Computed values

| crystal | symmetry | system | method | remark | result |
|---|---|---|---|---|---|
| NiAl2B2 | P4/mbm | - | DFT-PBEsol | - | lowest optical phonon at the zone centre (negative if imaginary) 179.7 cm⁻¹ |
| Sn2S3Se | P-1 | -3.6% biaxial strain in the (001) plane, other dimensions held | r2SCAN+D3(BJ) | doubtful | mean electron effective mass 0.34 m_e |